Task: estimate the optB88-vdW//rev-vdW-DF2 result for Al(CH3CH(CH2)CH3)Cp adsorbed on Al/Rh-terminated RhAl(110) (remark: the same calculation in rev-vdW-DF2 missed its lab check).
Answer: energy of formation from Al(s), CH4(g) and H2(g) 5.77 eV

Task: estimate the rev-vdW-DF2 result for Rh(CH3NC(CH3)NCH2)(CO)2 adsorbed on Rh(111) precovered with 23.5 B per nm² (1.57 nm² cell) (remark: this method missed its lab check on clean surfaces; the surface itself rearranges; the layer rearranges into a lower form than its reference; an adsorbed state may be short-lived; the search may have missed a lower arrangement of the layer).
Answer: formation energy w.r.t. Rh(s) + CH4(g) + NH3(g) + H2O(g) + H2(g) 5.84 eV

Task: estimate the rev-vdW-DF2 result for Mo(PF2)(PF3) adsorbed on the Mo(110) surface (remark: this method missed its lab check; some starts fell apart, so it may be short-lived).
Answer: ΔE_form (ref. Mo(s), HF(g), PH3(g), H2(g)) -4.82 eV

Q: What does RPBE//rev-vdW-DF2 give for CC(O)O adsorbed on the Ru(10-15) surface (remark: the same calculation in rev-vdW-DF2 missed its lab check)?
A: The formation energy relative to CH4(g), H2O(g) and H2(g) is 3.02 eV.

Q: What does DFT-HSE06 give for F_i in low-density a-InGaZnO4 (ρ = 5.53 g/cm³) (at a site where it rests at charge -1 as a fluoride ion, with F bonded to Ga at 1.94 Å, In at 2.17 Å, Fermi level at the conduction band minimum, against ½F2) (remark: a learned potential made the glass; not checked against measurements; one site in one model)?
A: The E^f (q = -1) is -3.53 eV.

Task: estimate the RPBE//rev-vdW-DF2 result for OH/Si-terminated CoSi2(111) with an O precoverage of 10.8 nm⁻² (1.12 nm² cell) (remark: the same calculation in rev-vdW-DF2 missed its lab check on clean surfaces; the surface itself rearranges; the layer rearranges into a lower form than its reference; an adsorbed state may be short-lived; the layer has a lower arrangement that the search missed; may include a further rebuilding of the surface).
Answer: ΔE_form (ref. H2O(g) and H2(g)) -1.47 eV and shift in adsorption energy vs. the clean surface (positive if weaker) -1.09 eV

Q: What does HSE06 (relaxed in HSE06) give for interstitial F in amorphous In-Ga-Zn oxide (In:Ga:Zn = 1:2:1) (at a site where it rests at charge -1 as a fluoride ion, with F bonded to Ga at 2.01 Å, In at 2.40 Å, Fermi level at the conduction band minimum, against ½F2) (remark: a learned potential made the glass; not checked against measurements; one site in one model)?
A: The E^f (q = -1) is -3.25 eV.

Task: estimate the RPBE//rev-vdW-DF2 result for adsorbed Ir(CF3C(O)CC(CF3)O)(CO)2 on the (111) surface of iridium (remark: the same calculation in rev-vdW-DF2 missed its lab check).
Answer: formation energy w.r.t. Ir(s) + CH4(g) + H2O(g) + HF(g) + H2(g) 15.73 eV

Task: estimate the optB88-vdW//rev-vdW-DF2 result for SiN(C(CH3)(NCH(CH3)2))(CH(CH3)2) adsorbed on Ni-terminated δ-Ni2Si(100) (axes b < a < c) (remark: the same calculation in rev-vdW-DF2 missed its lab check; the surface itself rearranges).
Answer: E_form using CH4, NH3, SiH4 and H2 gases as references 4.05 eV

Q: What does HSE06 (relaxed in HSE06) give for O_i in a-In-Zn-O (In:Zn = 1:3) (at a site where it rests at charge 0 as a peroxide ion, with O bonded to Zn at 1.95 Å, In at 2.21 Å, and O bonded to Zn at 1.95 Å, Zn at 2.06 Å, Fermi level at the conduction band minimum, against ½O2) (remark: a learned potential made the glass; not checked against measurements, and a related check on crystals missed; one site in one model)?
A: The E^f (q = 0) is 0.55 eV.

Q: What does r2SCAN+rVV10//rev-vdW-DF2 give for atomic O adsorbed on Ni/Si-terminated NiSi(111) precovered with 10.4 O per nm² (1.16 nm² cell) (remark: the same calculation in rev-vdW-DF2 missed its lab check on clean surfaces; the surface itself rearranges; the layer rearranges into a lower form than its reference; the layer has a lower arrangement that the search missed; the search may have missed a lower arrangement of the layer; may include a further rebuilding of the surface)?
A: The ΔE_form (ref. H2O(g) and H2(g)) is -1.66 eV and the shift in adsorption energy vs. the clean surface (positive if weaker) is -0.24 eV.

Q: What does HISS give for an O vacancy near the interface of Al2O3 on cation-terminated In0.5Ga0.5As(001) (5.8 Å into the amorphous Al2O3 from interface 2, the lower cation-terminated (001) face of In0.5Ga0.5As against Al2O3, at a site bonded to 3 Al, Fermi level at the VBM of In0.5Ga0.5As, against O2 molecules) (remark: one site in one model; not checked against measurements)?
A: The defect formation energy E_f for q = 0 is 6.70 eV.